When a free-standing (112) film of 8 cation layers cut from tetragonal (P42/nmc) Hf0.5Zr0.5O2 (indexed on a 3.6 × 3.6 × 5.2 Å cell, Hf and Zr in alternate planes, with 5 H2O taken up on each face per 37 Å² cell) is calculated with r2SCAN+rVV10 (remark: not checked against measurements; it may have no barrier to the lower form; some molecules are loosely bound and turn easily; sensitive to the arrangement of H; only metastable), the mean M–(μ_3-O) bond distance on the face with the lower vacuum energy level is 2.08 Å, the average Bader charge of O bonded to 3 cations at the surface with the lower vacuum level is -1.30 e, the average bond length of 1-fold cation-coordinated OH at the termination with the lower vacuum level is 2.15 Å, the ⟨q_Bader⟩ for OH coordinated by 1 cation on the lower-E_vac surface is -0.69 e, the average cation–OH bond length for OH coordinated to 2 cations on the lower-vacuum-level face is 2.20 Å and the mean QTAIM charge of OH bonded to 2 cations at the surface with the lower vacuum energy level is -0.70 e.